First-principles data

* BaYMn2O5 [No. 129]: HSE06 calculated direct band gap 1.94 eV
* Rb3AlCl6 [No. 14]: r2SCAN+rVV10 calculated direct band gap 5.56 eV
* Lu4Zr3O12 [No. 1]: GW (G0W0@r2SCAN) calculated direct band gap 6.63 eV, Z(VBM) 0.78, Z factor at the conduction band edge 0.82, calculated band-gap energy (incl. SOC) 6.42 eV, calculated minimum vertical band gap in the presence of SOC 6.46 eV
* SrMgAsH [No. 129]: HSE06 calculated direct band gap 2.08 eV, calculated band-gap energy (incl. SOC) 1.85 eV
* Nb4Pt5Sn5 [I-4]: HSE06 calculated direct band gap 1.67 eV, calculated band-gap energy (incl. SOC) 1.31 eV, calculated minimum vertical band gap in the presence of SOC 1.64 eV
* C16H15NO3S2 [P-1]: HSE06 calculated direct band gap 3.35 eV, calculated band-gap energy (incl. SOC) 3.35 eV
* Ca2Cu(Te2O4F2)(TeO3)2 [No. 2]: HSE06 calculated direct band gap 4.08 eV, calculated band-gap energy (incl. SOC) 4.04 eV
* ScAm2TaO7 [No. 74]: HSE06 calculated direct band gap 2.59 eV
* C8H10N2OS [No. 2]: HSE06 calculated direct band gap 4.44 eV, calculated band-gap energy (incl. SOC) 4.34 eV
* C14H13NO3S [No. 2]: HSE06 calculated direct band gap 3.77 eV, calculated band-gap energy (incl. SOC) 3.67 eV
* Cs2NiICl6 [No. 139]: HSE06 calculated direct band gap 0.17 eV
* C3H5ClCu2N4S [No. 15]: r2SCAN+rVV10 calculated direct band gap 2.37 eV
* CsTl(SeH)2 [I4/m]: r2SCAN+rVV10 calculated direct band gap 2.14 eV, calculated band-gap energy (incl. SOC) 1.93 eV
* RbSbS2 [P-1]: HSE06 calculated direct band gap 2.71 eV, calculated band-gap energy (incl. SOC) 2.67 eV, calculated minimum vertical band gap in the presence of SOC 2.69 eV
* MgNb2S4 [No. 58]: GW (G0W0@r2SCAN) calculated direct band gap 1.43 eV, Z(VBM) 0.75, Z factor at the conduction band edge 0.76, calculated band-gap energy (incl. SOC) 0.96 eV, calculated minimum vertical band gap in the presence of SOC 1.38 eV
* Li3HoSb2 [No. 164]: HSE06 (remark: 4f levels left out) calculated direct band gap 1.38 eV
* K3Tl3NiBr8 [No. 166]: HSE06 calculated direct band gap 3.21 eV, calculated band-gap energy (incl. SOC) 3.06 eV
* Ru(CO)3(BF4)2·3H2O [No. 148]: HSE06 calculated direct band gap 6.19 eV, calculated band-gap energy (incl. SOC) 6.14 eV
* tetragonal ZnF2: HSE06 calculated direct band gap 6.18 eV, calculated band-gap energy (incl. SOC) 6.15 eV; vs observed: band gap 7.0 eV
* SrSnSi3O9 [No. 188]: HSE06 calculated direct band gap 5.93 eV, calculated band-gap energy (incl. SOC) 5.73 eV, calculated minimum vertical band gap in the presence of SOC 5.93 eV
* LiZrPtTl [F-43m]: r2SCAN calculated direct band gap 1.82 eV, calculated band-gap energy (incl. SOC) 1.12 eV
* Li2TlCoO4 [No. 121]: HSE06 calculated direct band gap 2.44 eV, calculated band-gap energy (incl. SOC) 1.92 eV
* Sr2FeInO5 [No. 36]: HSE06 calculated direct band gap 4.29 eV
* Sr2ZrTiO6 [No. 87]: HSE06 calculated direct band gap 4.24 eV, calculated band-gap energy (incl. SOC) 4.19 eV
* Li2BaIrBr8 [No. 10]: HSE06 calculated direct band gap 1.09 eV
* TlCdSF [R-3m]: HSE06 calculated direct band gap 2.36 eV, calculated band-gap energy (incl. SOC) 2.36 eV, calculated minimum vertical band gap in the presence of SOC 2.36 eV
* Ca2ICl3 [No. 12]: HSE06 calculated direct band gap 5.31 eV, calculated band-gap energy (incl. SOC) 5.13 eV, calculated minimum vertical band gap in the presence of SOC 5.16 eV
* Cs3Pb2Br3Cl4 [Immm]: HSE06 calculated direct band gap 2.76 eV, calculated band-gap energy (incl. SOC) 1.83 eV, calculated minimum vertical band gap in the presence of SOC 1.83 eV
* Rb2KNpF8 [No. 119]: HSE06 calculated direct band gap 3.38 eV
* K2Sc(CO3)(PO4) [No. 11]: HSE06 calculated direct band gap 6.56 eV, calculated band-gap energy (incl. SOC) 6.53 eV
* Rb3KIn2Br6 [C2/m]: HSE06 calculated direct band gap 3.67 eV, calculated band-gap energy (incl. SOC) 3.61 eV
* CaAgP [No. 62]: HSE06 calculated direct band gap 0.88 eV, calculated band-gap energy (incl. SOC) 0.87 eV